DFT results

compound, symmetry, case, theory, remark, result
Ni5Cu6, C2/m, -, mBEEF, doubtful: it includes the strain energy of another functional's geometry, E_f 0.06 eV/atom
pilsenite (Bi4Te3), -, "Bi-site Pb (6-fold site), 1 in 16", GGA-PBEsol, -, computed energy of the lowest unoccupied state relative to the highest occupied state 0.000 eV